formula & space group & method & remark & result \\
\hline
kesterite-type copper zinc silicon selenide & - & DFT-r2SCAN & - & distance to the next valence band 0.01 eV \\
Co$_2$ZnSi & Fm$\bar{3}$m, #225 & DFT-r2SCAN & metallic, and in good metals electrons carry most of the heat & bulk over shear modulus 2.12; longitudinal sound speed 6.56 km/s; transverse sound speed 3.53 km/s; mean sound speed 3.94 km/s; Debye temperature 530 K; minimum lattice thermal conductivity 1.5 W/(m K) \\